{"compound": "In2GaBNP3", "space_group": "P1", "system": "biaxial ε_∥ = +1%, (010) plane", "method": "DFT-PBEsol", "energy relative to the unstrained cell [meV/atom]": 1.953, "mean in-plane stress, positive in tension [GPa]": 1.875}
{"compound": "MgCdZn4Se6", "space_group": "P3m1", "system": "-0.75% [1-100] uniaxial strain", "method": "PET-OMat-S+D3(BJ) (machine-learned potential)", "energy relative to the unstrained cell [meV/atom]": 0.259, "uniaxial stress, positive in tension [GPa]": -0.456}